First-principles data

## t-ZrO2, +2% uniaxial strain along [001]
rigid-ion Morse (force field) results
remark: doubtful
strain energy Es: 8.520 meV per atom
uniaxial stress (tension positive): 12.31 GPa

## ordered Sc0.5Al0.25In0.25N (Pmm2)
PET-OMat-S+D3(BJ) (machine-learned potential) results
remark: without LO-TO splitting
highest-frequency Γ mode without LO–TO splitting: 670 cm^-1